DFT results

hydroxylated m-HfO2(-111) with 2.3 terminal OH, 2.3 bridging OH and 2.3 H2O per nm², C atom (in C2H5Zn; bonded to 2 H, C and Zn) of the adsorbed product of the step O-H* + ZnEt2 → O-ZnEt* + C2H6, adsorbed at a surface density of 0.76 × 10¹⁴ per cm²
functional: HSE06 ΔSCF on r2SCAN+rVV10 geometries
remark: not checked against measurements; the product may have lower forms
core-level C 1s binding-energy shift (relative to C bonded to 2 H, C and Zn in gaseous ZnEt2): -0.93 eV

hydroxylated α-Al2O3(0001), with 15.3 bridging OH per nm², C atom (in C2CoO2; bonded to O and Co; one of 2 alike) of the adsorbed product of the step O-H* + CoCp(CO)2 → O-Co(CO)2* + CpH, coverage 0.73 per nm²
functional: HSE06 ΔSCF on r2SCAN+rVV10 geometries
remark: not checked against measurements; the product may have lower forms; less sure, as electrons probably drifted into a level that the hole pulls down
core-level C 1s binding-energy shift (relative to C bonded to O and Co in gaseous CoCp(CO)2): -1.21 eV

hydroxylated α-cristobalite SiO2(101) (single silanols, 4.9 OH/nm²), C atom (in a molecule with no bond to the surface; bonded to 3 H and C; one of 6 alike) of intact adsorbed Mo(NtBu)2(NMe2)2, adsorbed at a surface density of 0.61 × 10¹⁴ per cm²
functional: PBEsol ΔSCF on r2SCAN+rVV10 geometries
remark: not checked against measurements
core-level C 1s binding-energy shift (relative to C bonded to 3 H and C in gaseous Mo(NtBu)2(NMe2)2): 0.56 eV